Formula; Case; Theory; Remark; Result
SiH2I2 adsorbed on (112)-oriented, Si-terminated tetragonal WSi2 after prior adsorption of 8.0 Cl atoms/nm²; lateral cell area: 1.24 nm²; RPBE//rev-vdW-DF2; "the same calculation in rev-vdW-DF2 missed its lab check on clean surfaces; the surface itself rearranges; the layer rearranges into a lower form than its reference; the layer has a lower arrangement that the search missed; may include a further rebuilding of the surface"; "adsorption energy E_ads (negative = bound) 0.23 eV; E_ads − E_ads(clean surface), positive if weaker 0.05 eV"
adsorbed SiHCl3 on the Si-terminated (111) surface of NiSi2 at a preadsorbed Si coverage of 15.6 atoms nm⁻²; lateral cell area: 1.15 nm²; rev-vdW-DF2; this method missed its lab check on clean surfaces; "adsorption energy E_ads (negative = bound) -0.34 eV; E_ads − E_ads(clean surface), positive if weaker 0.05 eV"
hexafluorobutadiene adsorbed on amorphous HfO2 with 6.7 F per nm²; molecular adsorption, coverage 0.84 nm⁻²; r2SCAN+rVV10; "not checked against measurements; one small patch, and a learned potential made the glass; the surface is metastable, as it has a lower form"; adsorption energy (negative if bound) -0.96 eV
HBr adsorbed on Al-terminated Al3Ti(110) precovered with 8.6 Br per nm²; lateral cell area: 1.4 nm²; RPBE//rev-vdW-DF2; "the same calculation in rev-vdW-DF2 missed its lab check on clean surfaces; the surface itself rearranges; the layer rearranges into a lower form than its reference; the layer has a lower arrangement that the search missed; may include a further rebuilding of the surface"; "adsorption energy E_ads (negative = bound) 0.04 eV; E_ads − E_ads(clean surface), positive if weaker 0.06 eV"